DFT results

DFT (PBE) run on CrRh (space group P4/mmm) finished: cell volume per atom = 13.3 Å³/atom
r²SCAN+rVV10 run on TlSbTeSe (space group Pm) finished: density = 7.04 g/cc, formation energy with respect to competing phases = 13 meV/atom, cohesive energy = 2.89 eV/atom
r²SCAN+U run on NaVO₂ (space group I4₁/amd) finished: net magnetization = 0.00 Bohr magnetons per atom
r²SCAN+D4 run on rock-salt mercury(II) telluride (space group Fm3̄m) finished: calculated bandgap = 0.00 eV; vs experimental value: HgTe (zincblende, F-43m): band gap = 0.0 eV (298 K, zero-gap, direct)
r2SCAN meta-GGA run on PbSb2O6-type calcium metaantimonate finished: modulus of rigidity (G) = 57 GPa, E = 147 GPa
DFT (PBE) run on La2NiZn3 (space group Cm) finished: density = 6.91 g/cc, formation energy with respect to competing phases = 28 meV/atom, cohesive energy = 3.11 eV/atom, total DOS at the Fermi energy = 0.66 per eV per atom
r²SCAN+rVV10 run on Cs₂PdF₆ (space group Fm3̄m) finished: density = 4.63 g/cc, formation energy with respect to competing phases = -97 meV/atom, cohesive energy = 3.65 eV/atom
r2SCAN meta-GGA run on K₄OCl₂ (space group I4/mmm) finished: density = 1.97 g/cc, formation energy with respect to competing phases = 26 meV/atom, cohesive energy = 3.02 eV/atom
DFT (PBE) run on La₂Cu₉Al₈ (space group R3̄m) finished: net magnetization = 0.00 Bohr magnetons per atom
PBEsol, fully quasi-harmonic run on BaBe₃O₄ (space group P6̄2c) finished: mean linear thermal expansion coefficient at 300 K (full QHA, PBEsol) = 7.1 10⁻⁶/K
r²SCAN+U+rVV10 run on K2CoI4 (space group P21) finished: cell volume per atom = 39.8 Å³/atom
r²SCAN+U run on Pt2CrO6 (space group P21/c) finished: cell volume per atom = 10.4 Å³/atom
HSE06 hybrid DFT run on Cs₃PaO₄ (space group I4̄m2) finished: calculated bandgap = 2.87 eV
r²SCAN+rVV10 run on dicopper sulfide (space group P4/nmm) finished: modulus of rigidity (G) = 17 GPa, E = 43 GPa
r²SCAN+U+rVV10 run on MoS₂Cl₃ (space group P1̄) finished: cell volume per atom = 22.7 Å³/atom
HSE06 hybrid DFT run on NaAuF4 (space group P4/mcc) finished: calculated bandgap = 4.08 eV
HSE06 hybrid DFT run on Sc2GeF8 (space group P4/nmm) finished: calculated bandgap = 6.03 eV
HSE06 hybrid DFT run on CeZnAsN (space group R3̄m) finished: calculated bandgap = 0.85 eV
r2SCAN meta-GGA run on BaPbUO₆ (space group Cmcm) finished: formation energy from the elements = -2.46 eV/atom
HSE06 hybrid DFT run on tetragonal plumbous oxide finished: calculated bandgap = 1.89 eV; vs experimental value: band gap = 1.9 eV (litharge (α, tetragonal))
r2SCAN meta-GGA run on FeCo₂As (space group Fm3̄m) finished: net magnetization = 1.64 Bohr magnetons per atom
r²SCAN+U+rVV10 run on KVWBr₆ (space group P3) finished: cell volume per atom = 32.3 Å³/atom
HSE06 hybrid DFT run on Sm₂Ta₂O₇Cl₂ (space group C2/m) (remark: 4f levels left out) finished: calculated minimum direct band gap = 4.86 eV
r2SCAN meta-GGA run on Ba2Fe2O5 (space group P-6m2) finished: density = 5.37 g/cc, cohesive energy = 5.37 eV/atom